Simulation summary

* Dy2O3 (space group Ia-3), interstitial Zn: r2SCAN net atomic charge of Zn from Bader analysis, defect charge state +2 1.15 e, net atomic charge of Zn from Bader analysis, defect charge state 0 0.14 e, net atomic charge of Zn from Bader analysis, defect charge state -1 -0.35 e, net atomic charge of Zn from Bader analysis, defect charge state -2 -0.69 e
* gas-phase dissociative electron attachment e⁻ + ZrCl2(OtBu) → ZrCl(OtBu) + Cl⁻: PBE0-D3(BJ)//ωB97X-D3(BJ) (remark: not checked against measurements; a ground state's spin is unsure) thermodynamic threshold (T = 0 K) 1.82 eV
* Si dangling bond with three Si back-bonds near the SiO₂/Si₀.₇₅Ge₀.₂₅(001) interface, the Si₀.₇₅Ge₀.₂₅ strained to Si, 0.8 Å into the Si0.75Ge0.25 from interface 2, total charge 0, reaction: Si• + HF → Si-F + H: LC-ωPBE (remark: one path at one site in one model; the released atom ends up bonded, not free; the products have a lower arrangement; not checked against measurements) EFS relative to neutral DB + HF(g) -0.22 eV
* *CH₃NHCCH → *CH₃NCCH + *H on the Al/Co-terminated CoAl(110) facet: rev-vdW-DF2 (remark: not checked against measurements) reaction energy E_rxn, non-interacting separate adsorbates -0.12 eV
* clean (0001) face of Al₂O₃ in the alpha phase, C atom (bonded to 3 H and N; one of 8 alike) of intact adsorbed Zr(NMe2)4, surface concentration Γ = 0.73 nm⁻²: r²SCAN ΔSCF on r²SCAN+rVV10 geometries (remark: its lab check passed, but had no case like this) binding energy Eb of the carbon 1s level with respect to the vacuum level of the surface without adsorbates (calibrated to one measured line) 290.63 eV
* 4H-carborundum (space group P6₃mc, no. 186), B–C complex (B(Si)–Cᵢ), 4H, q = +1, Cs symmetry: PBEsol at r²SCAN's lattice shortest B–C bond length at the defect 1.464 Å
* single Rh adatom on freestanding graphene with one C vacancy, lattice expanded 2% in both in-plane directions: rev-vdW-DF2 on r²SCAN+rVV10 geometries (remark: the same calculation in r2SCAN+rVV10 missed its lab check) adsorption energy at the most stable site, relative to the isolated atom (positive = bound) 8.96 eV, saddle-point energy for passing through, measured from the free-atom limit -6.07 eV, energy of the lowest-energy site referenced to the adatom on the pristine sheet -6.98 eV, energy at the through-sheet saddle point with respect to an adatom on the defect-free sheet -4.10 eV
* (110) face of rutile SnO₂ without adsorbates, reaction Sn* + 2 Ga(CH3)3(g) → [2 Ga in Sn's place, with 2 CH3 adsorbed]* + Sn(CH3)4(g) at a top Sn atom (originally bonded to 5 O), in-plane supercell area: 1.29 nm2: HSE06-D3(BJ)//r²SCAN+rVV10 (remark: not checked against measurements; a state may be metastable; sensitive to the slab's thickness) energy change of the conversion reaction -4.16 eV
* gas-phase dissociation SiMe2(SMe) → SiMe2 + SMe: CCSD(T)//ωB97X-D3(BJ) (remark: not checked against measurements) ΔE_diss(0 K) 2.66 eV
* bare (110) face of RuAl, surface Ru atom (bonded to 6 Al and 4 Ru, and to Ge and Cl of the adsorbate; 0.2 Å above the adsorbate-free surface's top heavy atom) beside reacted GeCl4 (split into ClGe (on Ru) and 3 × Cl (on Al and Ru)), surface concentration Γ = 1.00 nm⁻²: RPBE ΔSCF on r²SCAN+rVV10 geometries (remark: its lab check passed, but had no case like this; other products may be lower) Ru 3d5/2 CLS relative to the substrate component 0.29 eV
* gas-phase reaction Mo(iPr-amd)3 + NH3 → Mo(NH2)(iPr-amd)2 + HiPr-amd, iPr-amd: N,N'-diisopropylacetamidinato: transition-state theory on ωB97M-V//PBE0-D3(BJ) (remark: not checked against measurements; the saddle lies below the separated products; a ground state's spin is unsure; the barrier from the reactants' complex may be much higher) common logarithm of the pseudo-unimolecular rate constant in s⁻¹ at 200 °C with the co-reactant at 100 Pa -3.1, common logarithm of the pseudo-unimolecular rate constant in s⁻¹ at 300 °C with the co-reactant at 100 Pa -0.7, common logarithm of the pseudo-unimolecular rate constant in s⁻¹ at 400 °C with the co-reactant at 100 Pa -0.3
* gaseous MoCl3(NH2), name: amidotrichloromolybdenum: r²SCAN-D4//ωB97X-D3(BJ) (remark: not checked against measurements) vertical ionization energy 8.02 eV, adiabatic ionisation energy 7.79 eV, E(neutral) − E(anion) with both at the neutral equilibrium geometry 1.19 eV, adiabatic electron affinity Eea 2.18 eV, anion vertical detachment energy 3.01 eV
* Mo_i (intralayer) in free-standing monolayer 2H-WSe₂: HSE06 (remark: the same atoms are lower as another defect; not checked against measurements) binding energy of the free neutral atom to the sheet (positive if bound) 0.13 eV
* hydroxylated m-ZrO₂(1̄11) with 4.5 × 10¹⁴ bridging OH/cm², H2 adsorbed on a full inhibitor layer of aniline (bound by aniline + OH* → C6H6N* + H2O; 2.3 per nm²), supercell area 1.33 nm², p_gas = 10 Pa: transition-state theory on rev-vdW-DF2//r²SCAN+rVV10 (remark: r2SCAN+rVV10 missed its lab check on layers' densities and losses) base-10 logarithm of the equilibrium fractional coverage of the intact adsorbate at 250 °C, without reactions -7.9
* bare Rh(111), Cl atom (bonded to 3 Rh of the surface) of reacted SiMe3Cl (split into C2H6Si (on Rh), CH3 (on Rh) and Cl (on Rh)), coverage 1.01 per nm²: PBEsol ΔSCF on r²SCAN+rVV10 geometries (remark: its lab check passed, but had no case like this; other products may be lower) Cl 2p3/2 BE (vs. EF, one-point calibration to experiment) 198.69 eV
* the reaction SiH3Cl* → SiH2Cl* + H* on Mo/Si-terminated tetragonal MoSi2(110): harmonic transition-state theory on r²SCAN+rVV10//rev-vdW-DF2 (remark: the same calculation in rev-vdW-DF2 missed its lab check on barriers; it probably has a faster way to split) log10 of the forward rate coefficient in s⁻¹ at 200 °C 12.5, log10 of the forward rate coefficient in s⁻¹ at 300 °C 12.7, log10 of the forward rate coefficient in s⁻¹ at 400 °C 12.8, log10 kb (s⁻¹ per site, unit coverages) at 300 °C 13.0, log₁₀ of the surface reaction probability per collision from the gas phase at 300 °C 0.0